Simulation summary

| formula | space group | system | measured | theory | remark | result |
|---|---|---|---|---|---|---|
| Ta$_{2}$WCo$_{9}$ | R3m | +1.5% [0001] uniaxial strain | - | MACE-MPA-0 (machine-learned potential) | - | mean atomic volume 12.1 A^3/atom |
| SrCd$_{2}$As$_{2}$ | P-3m1 | - | - | PBE | - | mean atomic volume 26.5 A^3/atom |
| TaSiC2 | P3m1 | -1% biaxial strain in the (10-10) plane | - | PBE | - | cell length c 21.93 angstrom; density 7.898 g/cc; mean distance to the closest neighbouring atom 1.961 angstrom; shortest center-to-vertex distance in the C coordination polyhedron 1.913 angstrom; maximum distance from C to its first-shell neighbors 2.166 angstrom; ε$_{⊥}$ (normal to the (10-10) plane) 0.628 % |
| Li$_{2}$InFeO$_{4}$ | I-4m2 | - | - | SevenNet-0 (machine-learned potential) | without LO-TO splitting | highest phonon wavenumber at q = 0 (without LO–TO splitting) 546 cm⁻¹ |
| BaPt$_{2}$S$_{3}$ | P4$_{1}$2$_{1}$2 | - | - | PBE | - | ΔE$_{f}$ -0.99 eV atom⁻¹ |
| Al3Ag | Pm-3m | on the lattice of Pt3Ag | - | PBEsol | - | C44 25.86 GPa; Poisson's ratio (Voigt–Reuss–Hill average) 0.371; polycrystalline longitudinal elastic wave velocity v$_{l}$ 5.820 km/s; transverse acoustic velocity v$_{T}$ in polycrystalline form 2.633 km/s; Debye temperature from elastic constants 356.3 K |
| Hf$_{3}$ZrO$_{8}$ | P-4m2 | - | - | PET-OMat-S (machine-learned potential) | - | mean atomic volume 11.3 A^3/atom |
| RbCaI3 | Pnma | - | - | RPBE | - | calculated energy band gap 3.59 eV |
| AlIn | P4/mmm | - | - | PET-OMAD-S (machine-learned potential) | - | mean atomic volume 21.1 A^3/atom |
| fluorite-type CoSi$_{2}$ | - | - | formation enthalpy = -24.6 kcal/mol, or -0.356 eV/atom (298 K) | PBE | - | ΔE$_{f}$ -0.47 eV atom⁻¹ |
| Si$_{3}$Ge$_{2}$Sn | P3m1 | biaxially strained by -1.2% in the (10-10) plane | - | PBEsol | - | mean atomic volume 22.7 A^3/atom |
| CSi$_{9}$ | I-4 | - | - | PET-MAD-S 1.6 (machine-learned potential) | - | mean atomic volume 17.7 A^3/atom |
| KGe$_{3}$VO$_{9}$ | P-6c2 | - | - | PBE+U | - | magnetization M 0.00 μ_B/atom |
| O2-LiCoO2 | P63mc | -2.25% biaxial strain in the (0001) plane | - | PBEsol | - | ε$_{⊥}$ (normal to the (0001) plane) 1.261 % |
| Ba2NiCdC6 | Fm-3m | - | - | MACE-MPA-0 (machine-learned potential) | - | lowest Γ-point phonon frequency excluding acoustic modes (imaginary reported as negative) -224.7 cm⁻¹ |
| CdSnO3 | R32 | +1.6% biaxial strain in the (11-20) plane | unstrained CdSnO3 (perovskite type, Pnma): density = 7.615 g/cm³ (X-ray cell volume) | PBEsol | - | unit-cell parameter a 5.625 angstrom; cell length c 14.65 angstrom; density 7.045 g/cc; mean distance to the closest neighbouring atom 2.117 angstrom; shortest center-to-vertex distance in the Sn coordination polyhedron 2.067 angstrom; maximum distance from Sn to its first-shell neighbors 2.144 angstrom |
| InGa$_{3}$C$_{3}$ | P-6m2 | - | - | PBEsol | - | ΔE$_{f}$ 0.67 eV atom⁻¹ |
| HfNbTiN$_{3}$ | Imm2 | - | - | r²SCAN | doubtful: it includes the strain energy of another functional's geometry | ΔE$_{f}$ -1.67 eV atom⁻¹ |
| Mg7Ti | P-6m2 | +0.75% biaxial strain in the (0001) plane | - | PBE | - | unit-cell parameter a 6.404 angstrom; cell length c 4.998 angstrom; density 2.040 g/cc; mean distance to the closest neighbouring atom 3.096 angstrom; shortest center-to-vertex distance in the Ti coordination polyhedron 3.072 angstrom; maximum distance from Ti to its first-shell neighbors 3.202 angstrom |
| MgCdSnO$_{3}$ | P4mm | - | - | rev-vdW-DF2 | - | ΔE$_{f}$ -1.53 eV atom⁻¹ |
| SmSbTe | P4/nmm | strained +1.5% in shear between [110] and [001] | - | HSE06 | doubtful: the run may have ended in a false, metastable or unconverged electronic or spin state | max. atomic spin moment m$_{s}$ 5.035 μ_B |
| Pb2Hf2P3Cl3 | P-6m2 | - | - | WC | doubtful | average DOS within approximately ±0.2 eV of the Fermi level 0.543 states/eV per atom |
| Cu$_{2}$InAlO$_{4}$ | P-3m1 | biaxially strained by +3% in the (10-10) plane | - | PBEsol | - | cell length c 11.87 angstrom; density 5.724 g/cc; mean distance to the closest neighbouring atom 1.922 angstrom; shortest center-to-vertex distance in the Cu coordination polyhedron 1.879 angstrom; maximum distance from Cu to its first-shell neighbors 1.890 angstrom |
| PtNi$_{3}$GeSi$_{3}$ | Pm | P = 4 GPa | - | PBEsol | - | maximum distance from Ni to its first-shell neighbors 2.789 angstrom; relative volume change -2.120 % |